DFT results

DFT-PBEsol predicts that Ag4Al (space group R-3m) has a volume of 16 Å³ per atom.

PBEsol+DMFT gives TaCoS2 (space group P2_1/c) (at 6 GPa) a calculated band gap of 0.0 eV.